DFT results

| Crystal | Symmetry | Case | Method | Remark | Result |
|---|---|---|---|---|---|
| reaction Co(EtCp)2* → Co(cyclo[C(CHCH3)CHCHCHCH])(EtCp)* + H* on Si-terminated CoSi2(111) precovered with 16.1 Si per nm² | - | lateral cell area: 1.49 nm² | RPBE//rev-vdW-DF2 | - | E_a from the adsorbed reactant 1.31 eV; apparent activation energy relative to the gas-phase reactant 0.91 eV |
| TiBr4 on TiN(111) with surface NH groups at full coverage in the next nitrogen lattice positions | - | undissociated, 1.08 molecules/nm² | r2SCAN+rVV10 | an idealized termination | Q_Bader(adsorbate), net -0.59 e; Φ(with adsorbate) − Φ(without adsorbate) 2.50 eV; absolute Hirshfeld spin moment of the adsorbate 0.71 μB |
| a free-standing (0001) film of 6 cation layers cut from wurtzite (P63mc) AlN | - | 2×2 cell, with 1 × (Cl⁻ added on the positive face and H⁺ added on the negative face) per 33 Å² cell, faces named by its polarization as cut | PBEsol on r2SCAN+rVV10 geometries | not checked against measurements; the film left that phase as it relaxed, and what it became depends on the search; sensitive to the arrangement of H | difference in vacuum energy level, positively poled face minus negatively poled face 3.80 eV |
| Ga-Zn-O in the amorphous phase (Ga:Zn at. ratio 1:2) | - | Zn atom (bonded to 4 O; 3.38 Å from the defect) at an O vacancy (charge 0; the missing O was bonded to 1 Ga and 3 Zn; nearest metals Ga at 1.4 Å, Zn at 1.6 Å, Zn at 2.2 Å, Zn at 2.3 Å and Zn at 3.2 Å) | r²SCAN | such values missed their lab check; a learned potential made the glass | ⁶⁷Zn quadrupolar coupling constant C_Q 8.7 MHz; η_Q 0.48 |
| Al/Cu-terminated η2-CuAl(001) slab (axes b < c < a) with adsorbed atomic N | - | lateral cell area: 1.23 nm² | r2SCAN+rVV10//rev-vdW-DF2 | not checked against measurements; the surface itself rearranges; may be far too high, as forms that rebuild the surface were set aside | mean energy of formation per adsorbate from N2(g) at 8.1 per nm² -0.89 eV |
| In(NH2)F2···NH3 precursor complex on the gas-phase protolysis pathway to In(NH2)2F + HF | - | spin multiplicity 1 | r2SCAN-D4//ωB97X-D3(BJ) | not checked against measurements | ΔH(298 K) relative to separated reactants -115.1 kJ mol⁻¹ |
| glassy ZrSiO4 | - | reaction Si-O + H2 → Si-H + H-O of one molecule with one Si-O bond, for cleavage of one typical Si–O bond of length 1.65 Å, Si center bound to 4 O, departing O bound to 1 Si and 2 Zr, angles at O of 98° and 139° to the bond | r2SCAN on r2SCAN+rVV10 geometries | not checked against measurements; a learned potential made the glass; the search is unsure in glasses with a metal | E(pre-reaction complex) − E(empty glass) − E(free molecule) 0.23 eV |
| bare Ni(111) surface | - | ordered monolayer of the alkyne C10H18 (R-C≡CH → RCC* + ½ H2, R = octyl), packing density 3.85 molecules/nm², 1 per supercell | optB88-vdW on rev-vdW-DF2 geometries | not checked against measurements | SAM formation energy per molecule vs the unfunctionalized surface and gas-phase precursor (negative if exothermic) -2.60 eV |
| glassy ZnSnO3 | - | one Ne atom, at one cell's bottleneck, in a ring of 2 Sn, 4 Zn and 6 O atoms, centred 1.44 Å from the nearest atom of the undisturbed glass, closest contact Ne to O 2.18 Å | r2SCAN+rVV10 | not checked against measurements; a learned potential made the glass; bonds of the glass change | permeation activation energy E_P (maximum along the most favorable pathway through the glass, measured from the free gas) 2.55 eV; zero-point vibrational energy correction to the permeation barrier height 0.04 eV |
| gas-phase dissociative electron attachment e⁻ + Nb(SiMe3)Cl4 → NbCl4⁻ + SiMe3 | - | - | B2GP-PLYP-D3(BJ)//ωB97X-D3(BJ) | not checked against measurements | thermochemical threshold E_th(0 K) -0.70 eV |
| alpha-Al2O3 | - | Zn replacing Al (Zn(Al)), spin state with total moment 2 μB for defect charge +1 and 1 μB for defect charge 0 | DD-r2SCAN | such values missed their lab check | relaxation energy in charge state +1, from the equilibrium geometry of charge state 0 1.18 eV; relaxation energy in charge state 0, from the equilibrium geometry of charge state +1 1.58 eV |
| zincite (OZn) | - | Ni diffusing interstitially, path: the lowest for long-range travel within one plane, charge +2 | GGA-PBEsol | a rival form or path lies close; the supercell may bias an open shell's anisotropy; a doubtful electronic state; not checked against measurements | ΔP_min, lowest principal value of the transition-state elastic dipole tensor less the orientational average of the ground-state one (P > 0 for expansion) 2.7 eV; intermediate principal value of the saddle-point elastic dipole tensor relative to the orientation-averaged ground state (positive = expansive) 4.9 eV; largest principal value of the saddle-point elastic dipole tensor relative to the orientationally averaged ground-state dipole tensor (positive for lattice expansion) 6.4 eV |
| 4H-SiC | P63mc | P on Si's site next to a vacancy of Si, 4H polytype, charge -2, C1 but nearly Cs symmetry, atom: the defect's P, with 4 C as neighbours | r²SCAN | - | largest wavenumber from the one-atom partial Hessian (rest of the lattice frozen) 589 1/cm; ν̃_E (intermediate-stiffness axis, all other atoms fixed) 502 1/cm; single-atom vibrational frequency in the softest direction with all other atoms frozen 468 1/cm |
| ordered AlSb0.5As0.5 | P-4m2, No. 115 | Na replacing Al (Na(Al)), alloy with an ordered atomic arrangement | DD-RSH-CAM | this charge state isn't settled | minimum Na–As interatomic distance in charge state +1 2.65 Å; off-center displacement of Na (charge state +1) 1.05 Å |
| HfO4Si | I41/amd, No. 141 | Sc replacing Hf (Sc(Hf)), charge 0, spin 1/2, about C1 symmetry, nucleus: O with 1 Si at 1.65 Å and 2 Hf at 2.18 to 2.27 Å, 2.45 Å from the atom with the most spin | HSE | a lower, rearranged state exists | a_iso(¹⁷O) -31.4 MHz; anisotropic part b of the ¹⁷O hyperfine interaction (A∥ = a_iso + 2b) -33.6 MHz; e²qQ/h for ¹⁷O 2.98 MHz; quadrupolar asymmetry parameter η_Q 0.31; integrated spin magnetization in the atom's Voronoi volume 0.198 electrons; atomic s spin population ρ_s (PAW sphere) 0.005 electrons |
| amorphous In-Zn oxide (In:Zn = 1:5) | - | O atom (bonded to 4 Zn at 1.94 to 2.03 Å) (the lower in coupling of 2 such), defect-free, quenched sample 5 | r2SCAN with semicore states | such values missed their lab check; a learned potential made the glass | oxygen-17 quadrupolar coupling C_Q -1.78 MHz |
| fluorinated m-HfO2(-111) with 18.3 F/nm² | - | reaction Hf(dmae)2* + F* + Hdmae(g) → Hf(dmae)3* + HF(g) (dmae = 2-dimethylaminoethoxide) at a top Hf atom (originally bonded to 6 F; already out on the surface, 6.3 Å from its lattice site), rebuilt surface, 1.31 nm² simulation cell | r2SCAN+rVV10 | not checked against measurements; crowded by its periodic images; includes a rearrangement of the surface; the surface has many rebuilt forms, and lower ones may exist; the surface is metastable, as it has a lower form | energy of reaction for ligand uptake 0.27 eV |
| H-passivated Si(111) (initially one H per top-layer Si) with HCl added at a coverage of 5.2 nm⁻² | - | recoil ejection of SiCl3 from the surface, kick along the outward normal to the group SiCl3 as a whole, which has 1 Si-Si bond to the surface and whose Si lies 1.72 Å below the highest atom, 1.15 nm² cell at 0 K, one trajectory after a recoil of 6.102 eV, the departing fragment being the kicked atoms with any ligands that hung on them, less any that have broken away | r2SCAN molecular dynamics | - | normal kinetic energy of the departing fragment at 185.59 fs 0.56 eV |
| C | Fd-3m, No. 227 | substitutional S neighboring substitutional S (S(C)–S(C)), charge +2, atom: C with 3 C at 1.52 to 1.54 Å and 1 S at 1.68 Å, 1.7 Å from the defect | HSE06 ΔSCF on r2SCAN geometries | such values missed their lab check; one k-point can split like atoms by about 0.3 eV | C 1s core-level shift relative to the perfect crystal 2.50 eV |
| diamond-cubic Ge | - | substitutional Bi neighboring substitutional S (Bi(Ge)–S(Ge)), at the measured lattice, charge 0, spin 1/2, about Cs symmetry, nucleus: Ge with 4 Ge at 2.45 Å, 6.22 Å from the atom with the most spin | r2SCAN on HSE06 geometries | this charge is never the stable one; sensitive to the k-mesh | integrated spin magnetization in the atom's Voronoi volume 0.008 electrons |
| bare Ru(0001) | - | band of the wag of H bonded to Ru and Si (the lower in wavenumber of 2 such; one mode per cell) at the reacting site before the step SiH3* → SiH2* + H* (earlier: SiH4 dissociates at its bond to H), 1.0 nm² cell | r2SCAN+rVV10 | not checked against measurements; other bonds also changed, which the equation doesn't show | infrared intensity per cell for polarization perpendicular to the surface 0.2 km/mol |
| single Hf adatom at a square-microfacet (A-type) step on the Pt(111) surface | - | - | transition-state theory on RPBE with PBEsol's prefactor | the same calculation in r2SCAN+rVV10 missed its lab check on barriers; the adatom is metastable, as it's lower once it enters or rearranges the surface | hopping rate per path along the step edge, at its foot, at 25 °C 0.93 s⁻¹; hopping rate per path along the step edge, at its foot, at 100 °C 310 s⁻¹; hopping rate per path along the step edge, at its foot, at 250 °C 230000 s⁻¹; hopping rate per path along the step edge, at its foot, at 400 °C 8.8e+06 s⁻¹ |
| Cd-alloyed rock-salt MgO containing 2 Cd in place of Mg per 16 formula units | - | one quasi-random cell, stress-free, space group Fmmm, pseudocubic axes a ≤ b ≤ c | PBEsol on r2SCAN+rVV10 geometries | this method missed its lab check | high-frequency dielectric constant along a 3.49; ε^∞_bb 3.49; optical dielectric constant along the c axis 3.49 |
| bare m-HfO2(-111) | - | reaction TiCl3* → TiCl2* + Cl* (further dissociation; following TiCl4 → TiCl3* + Cl*; the grafted Ti is bonded to two O of the surface), lateral cell area of 1.31 nm² | rev-vdW-DF2//r2SCAN+rVV10 | not checked against measurements | barrier height 0.07 eV; E_a,rev 0.14 eV |
| Al(CH3O)I* → Al(CH3O)* + I* step on Al-terminated D0₂₃-ZrAl3(110) | - | - | harmonic transition-state theory on optB88-vdW//rev-vdW-DF2 | the same calculation in rev-vdW-DF2 missed its lab check on barriers | log₁₀ of the forward rate constant k_f (s⁻¹) at 200 °C 7.6; log₁₀ of the forward rate constant k_f (s⁻¹) at 300 °C 8.4; log₁₀ of the forward rate constant k_f (s⁻¹) at 400 °C 9.0; log10(k_rev/s⁻¹) at 300 °C, per site at unit coverages 11.7 |
| bare Rh(111) | - | ordered monolayer of the thiol C11H24S (R-SH → RS* + ½ H2, R = undecyl) | optB88-vdW on rev-vdW-DF2 geometries | not checked against measurements; a small difference, which magnifies errors | ΔE per added molecule (4.02 → 4.60 molecules/nm², ΔE < 0 favorable) -2.8 eV; ΔE per added molecule (4.60 → 5.36 molecules/nm², ΔE < 0 favorable) -2.0 eV |
| out-diffusion of nitrogen at the stepped (321) surface of molybdenum | - | adsorbate density 10.8 N nm⁻² (6/cell), subsurface-to-surface path of the weakest-bound atom between its lowest-energy sites, initial depth up to 2.15 Å, remaining adsorbates on the surface | r2SCAN+rVV10 + harmonic transition-state theory on rescaled rev-vdW-DF2 geometries and vibrations | not checked against measurements; metastable, as a structure with another adatom moved lies lower; a whole plane shifted sideways, so it may depend on the slab's size | log₁₀(k/s⁻¹) at 200 °C -2.4; log₁₀(k/s⁻¹) at 300 °C 0.3; log₁₀(k/s⁻¹) at 400 °C 2.2 |
| zinc blende Si0.5Ge0.5 | - | B replacing Si neighboring a vacancy on the Si sublattice (B(Si)–V(Si)), ordered alloy, total magnetic moment 2 μB for q = -1 and 1 μB for q = -2 | HSE | the spin is unsure; the pair isn't bound at some charges; such barriers missed their lab check, and real ones can be far lower | classical barrier for electron capture at charge state -1 (configuration-coordinate diagram) 0.43 eV; Marcus activation energy for electron capture by the defect in charge state -1 0.01 eV; Marcus hole-capture barrier, q = -2 0.57 eV |
| Ti | P63/mmc, No. 194 | vacancy-assisted Ca migration, Ti-site substitutional–vacancy pair, vacancy also on the Ti site | r²SCAN | a structure wasn't relaxed in its final electronic state | μ(Ca) at the transition state 0.03 μB; transition-state relaxation volume 5.1 Å^3; closest Ca-Ti contact in the saddle-point configuration 2.90 Å |
| MgO | Fm-3m | C on O's site, net spin 1 μB at charge -1 and 0 μB at charge -2 | r²SCAN | this method missed its lab check | trap level E_t − E_v (2-/-) 4.23 eV; trap depth E_c − E_t (2-/-) 1.46 eV |
| monoclinic O2Zr | P21/c, No. 14 | Cl replacing O neighboring Sc replacing Zr (Cl(O)–Sc(Zr)), global-minimum configuration found for each charge state | DD-r2SCAN | the supercell may bias an open shell's anisotropy; unreliable, as a carrier is only weakly bound; not checked against measurements | minimum eigenvalue of the elastic dipole tensor P(q = -1), electron chemical potential at the VBM (positive for a defect that expands the host) 2.4 eV; second-largest principal value of the elastic dipole tensor P_ij at q = -1 with the Fermi level at the valence band edge (positive sign for expansion) 9.7 eV; most positive principal value of the elastic dipole tensor for charge state -1, Fermi level pinned at the VBM (positive for an expansive defect) 18.3 eV |
| Si4O5N2 on (001) silicon | - | O atom (bonded to 2 Si at 1.64 Å with an angle of 166°; 2.2 Å from the defect's centre; 0.4 Å into the amorphous Si4O5N2 from the interface) at an N vacancy (charge 0; spin moment 1 μB; 0.4 Å into the amorphous Si4O5N2 from the interface) in a stack | r2SCAN ΔSCF on HSE06 geometries | atoms' shifts narrowly missed their lab check; one small model of the interface; the mean of any spin-split line | ΔBE (O 1s, same atom, with defect minus without) -0.06 eV |